Calculated properties

Formula	Symmetry	Theory	Remark	Result
K₄Mg₄SbP₃	I4mm, no. 107	DFT (PBEsol)	-	Voigt–Reuss–Hill shear modulus 18.70 GPa; VRH Young's modulus 46.01 GPa; highest Gamma-point phonon wavenumber of the calculated cell 333.0 1/cm; E_mix (ref. KMgSb and KMgP, both P4/nmm) 18.07 meV per atom; Poisson's ratio (Voigt–Reuss–Hill average) 0.230; longitudinal sound velocity v_l (polycrystalline) 4.658 km/s
alpha-TiPt	-	TPSS	doubtful: it includes the strain energy of another functional's geometry	E_f -0.91 eV atom⁻¹
YAlN₂	P3m1, no. 156	DFT (PBEsol)	-	bulk modulus B_0 138 GPa
sodium titanium disulfide	R-3m, no. 166	DFT (PBEsol)	-	density of electronic states g(E) within roughly 0.2 eV on either side of the Fermi level 0.594 states/eV per atom; ⟨v_F⟩ 3.237 10⁵ m/s; direction-averaged Drude plasma frequency 3.430 eV; in-plane Drude plasma frequency 4.136 eV; Drude plasma energy ħω_p along the c axis 1.040 eV; (ρλ)_avg over directions 16.26 10⁻¹⁶ Ω m²